{"formula": "LuPt2Cu3", "sg": "R3m", "xc": "r2SCAN", "unscreened free-carrier plasma energy ħω_p [eV]": 4.14, "lowest unscreened intraband plasma energy over electric-field directions [eV]": 3.99, "quasi-static Q_LSPR (−ε_1/ε_2) at 633 nm": 0.22, "percentage of solar radiation absorbed by an opaque slab [%]": 37, "daylight transmission at 10 nm thickness [%]": 22, "hyperbolic window width [eV]": 0.00}
{"formula": "TmRhAl intermetallic", "sg": "Pnma", "xc": "r2SCAN", "Tm-5d N(E_F) per eV per Tm atom": 0.55, "Rh-4d N(E_F) per eV per Rh atom": 0.33, "Al-3p N(E_F) per eV per Al atom": 0.43}
{"formula": "ScGeSbO6", "sg": "P42nm", "xc": "r2SCAN", "minimum Ge–O interatomic distance [Å]": 1.90, "minimum Sb–O interatomic distance [Å]": 1.99, "minimum Sc–O interatomic distance [Å]": 2.07}
{"formula": "TaRuSi", "sg": "Pnma", "xc": "r2SCAN", "electronic DOS at the Fermi energy [per eV per atom]": 0.63}
{"formula": "Sr2Bi intermetallic", "sg": "I4/mmm", "xc": "r2SCAN+rVV10", "reflectivity for light of wavelength 450 nm [%]": 47, "reflectivity for light of wavelength 550 nm [%]": 36, "reflectivity for light of wavelength 633 nm [%]": 31, "reflectivity for light of wavelength 650 nm [%]": 31}
{"formula": "BaWTeO5F2", "sg": "P21/c", "xc": "r2SCAN", "Te 5p orbital occupancy per atom": 1.8, "band center ε_5p − E_VBM of occupied Te states [eV]": -4.13, "O 2p orbital occupancy per atom": 4.9, "band center ε_2p − E_VBM of occupied O states [eV]": -2.44, "F 2p orbital occupancy per atom": 5.7, "band center ε_2p − E_VBM of occupied F states [eV]": -3.03}
{"formula": "NpGe2F8", "sg": "C2/m", "xc": "r2SCAN+rVV10", "net magnetization [T]": 0.22}
{"formula": "Cr12Al17 intermetallic", "sg": "I-43m", "xc": "r2SCAN", "plasma frequency [eV]": 1.44, "rms band velocity at the Fermi level [×10⁵ m/s]": 1.56, "electrical resistivity times electron MFP [×10⁻¹⁶ Ω m²]": 40.3}
{"formula": "gold niobium vanadium sulfide (Au2NbVS4)", "sg": "P-6m2", "xc": "r2SCAN", "calculated bandgap energy [eV]": 0.00}
{"formula": "lithium erbium selenide (LiErSe2)", "sg": "R-3m", "xc": "r2SCAN", "remark": "4f levels left out", "E_above_hull [meV/atom]": 0.0, "ρ_calc [g/cm^3]": 6.09}
{"formula": "barium magnesium ruthenium phosphide (BaMgRuP)", "sg": "P4/nmm", "xc": "r2SCAN+rVV10", "plasma frequency [eV]": 3.76, "rms band velocity at the Fermi level [×10⁵ m/s]": 5.86, "electrical resistivity times electron MFP [×10⁻¹⁶ Ω m²]": 24.6, "smallest principal plasma frequency [eV]": 1.26, "maximum plasma frequency [eV]": 4.52, "ρ_0λ along the best axis [×10⁻¹⁶ Ω m²]": 17.6}
{"formula": "TiNiIr2 intermetallic", "sg": "P4/mmm", "xc": "r2SCAN", "Im ε_inter at ħω = 3 eV": 31, "Im ε_inter at ħω = 5 eV": 8.1}
{"formula": "CuAuTeSe3", "sg": "P21/m", "xc": "r2SCAN", "Im ε_inter at ħω = 3 eV": 10, "Im ε_inter at ħω = 5 eV": 6.9}
{"formula": "Sc2ZrZn intermetallic", "sg": "P4/mmm", "xc": "r2SCAN", "maximum sphere-projected spin moment [μB]": 0.29}
{"formula": "In2NCl2", "sg": "C2/m", "xc": "r2SCAN+rVV10", "volume [Å³ per atom]": 27.2}
{"formula": "RbTa3O6(SeO3)2", "sg": "P-3m1", "xc": "r2SCAN", "principal EFG component V_zz at the Rb site [×10²¹ V/m²]": 2.98, "quadrupole asymmetry parameter for rubidium": 0.00, "Rb quadrupolar coupling constant C_Q (absolute value) [MHz]": 9.61, "highest zero-field quadrupole resonance frequency of the Rb nuclei [MHz]": 4.81, "principal EFG component V_zz at the Se site [×10²¹ V/m²]": -33.8, "quadrupole asymmetry parameter for selenium": 0.00}
{"formula": "ruthenium monoboride (RuB)", "sg": "P63/mmc", "xc": "r2SCAN", "reflectivity for light of wavelength 450 nm [%]": 52, "reflectivity for light of wavelength 550 nm [%]": 46, "reflectivity for light of wavelength 633 nm [%]": 41, "reflectivity for light of wavelength 650 nm [%]": 40}
{"formula": "SrSn3 intermetallic", "sg": "R-3m", "xc": "r2SCAN", "Im ε_inter at ħω = 3 eV": 11, "Im ε_inter at ħω = 5 eV": 5.4}
{"formula": "LaNi3Cu2", "sg": "P6/mmm", "xc": "r2SCAN", "real part of the dielectric function at 633 nm": -5.3, "imaginary part of the relative permittivity at 633 nm": 20}
{"formula": "europium palladium boride (EuPd3B)", "sg": "Pm-3m", "xc": "r2SCAN", "remark": "elastically unstable", "ρ_calc [g/cm^3]": 9.81}
{"formula": "MnGe3Br8", "sg": "R-3m", "xc": "r2SCAN+U+rVV10", "maximum sphere-projected spin moment [μB]": 4.57}
{"formula": "LaCo3Si2", "sg": "Imma", "xc": "r2SCAN", "La-5d N(E_F) per eV per La atom": 0.16, "La-4f N(E_F) per eV per La atom": 0.030, "Co-3d N(E_F) per eV per Co atom": 0.28, "Si-3p N(E_F) per eV per Si atom": 0.10}
{"formula": "Bi2Mo2O7(TeO3)2", "sg": "P-1", "xc": "r2SCAN shifted to the HSE06 gap", "index of refraction at 41° to the b-axis for a wavelength of 589 nm": 2.36, "refractive index at 589 nm for light polarized at 49° to a": 2.40, "n at 589 nm along the indicatrix axis 41° from the crystallographic c axis": 2.45}
{"formula": "SrScPt2 intermetallic", "sg": "P4/mmm", "xc": "r2SCAN", "minimum Sc–Pt interatomic distance [Å]": 2.81, "minimum Sr–Pt interatomic distance [Å]": 3.23}
{"formula": "SrPt2In2 intermetallic", "sg": "P21/m", "xc": "r2SCAN", "reflectivity for light of wavelength 450 nm [%]": 53, "reflectivity for light of wavelength 550 nm [%]": 65, "reflectivity for light of wavelength 633 nm [%]": 67, "reflectivity for light of wavelength 650 nm [%]": 67}
{"formula": "rubidium sodium gallium oxide (Rb2NaGaO3)", "sg": "C2/m", "xc": "r2SCAN shifted to the HSE06 gap", "direct absorption onset at α = 1 μm⁻¹ [eV]": 4.45, "calculated offset of the absorption onset above the band gap [eV]": 0.19, "direct absorption onset at α = 10 μm⁻¹ [eV]": 5.21, "optical absorption coefficient for vertical transitions at a wavelength of 589 nm [per μm]": 0.00, "theoretical maximum power conversion efficiency of a 0.5 μm thick solar cell from direct absorption [%]": 0.0}
{"formula": "lanthanum niobium oxide (LaNb4O6)", "sg": "P4/mmm", "xc": "r2SCAN", "worst-axis ρ_0λ [×10⁻¹⁶ Ω m²]": 37.7}
{"formula": "Sr3ScIn4 intermetallic", "sg": "P4/mmm", "xc": "r2SCAN", "principal EFG component V_zz at the Sc site [×10²¹ V/m²]": 1.97, "quadrupole asymmetry parameter for scandium": 0.00, "Sc quadrupolar coupling constant C_Q (absolute value) [MHz]": 10.5, "highest zero-field quadrupole resonance frequency of the Sc nuclei [MHz]": 2.24}
{"formula": "ruthenium zinc phosphide (Ru4ZnP2)", "sg": "Pnma", "xc": "r2SCAN", "plasma frequency [eV]": 0.87, "rms band velocity at the Fermi level [×10⁵ m/s]": 1.75, "electrical resistivity times electron MFP [×10⁻¹⁶ Ω m²]": 135, "smallest principal plasma frequency [eV]": 0.68, "maximum plasma frequency [eV]": 1.15, "ρ_0λ along the best axis [×10⁻¹⁶ Ω m²]": 78.6}
{"formula": "strontium palladium gold arsenide (Sr2PdAuAs2)", "sg": "P-6m2", "xc": "r2SCAN", "mean net atomic charge of Sr from Bader analysis [e]": 1.46, "mean net atomic charge of Pd from Bader analysis [e]": -0.62, "mean net atomic charge of Au from Bader analysis [e]": -0.69, "mean net atomic charge of As from Bader analysis [e]": -0.80}
{"formula": "Sr3Ga2Sn4", "sg": "C2/m", "xc": "r2SCAN", "Sr-4d N(E_F) per eV per Sr atom": 0.085, "Ga-4s N(E_F) per eV per Ga atom": 0.040, "Ga-4p N(E_F) per eV per Ga atom": 0.069, "Sn-5s N(E_F) per eV per Sn atom": 0.014, "Sn-5p N(E_F) per eV per Sn atom": 0.11}
{"formula": "YAgCr2O8", "sg": "I-4", "xc": "r2SCAN", "ratio of bulk modulus to shear modulus": 2.61, "longitudinal sound velocity [km/s]": 5.66, "speed of sound (transverse waves) [km/s]": 2.85, "Debye sound velocity v_D [km/s]": 3.19, "Debye characteristic temperature [K]": 415, "κ_min [W m⁻¹ K⁻¹]": 1.2}